Calculated properties

crystal & space group & system & theory & result \\
\hline
W2OF8 & C2/m & +3.6% biaxial strain in the (001) plane & DFT (LDA) & density of states within about 0.4 eV of the Fermi level 0.493 states/eV per atom; energy relative to the unstrained cell 4.057 meV/atom; mean in-plane stress, positive in tension 1.169 GPa \\
intermetallic SrAg5 & F-43m, no. 216 & - & PBEsol+D3(BJ) & density of states within about 0.4 eV of the Fermi level 0.454 states/eV per atom \\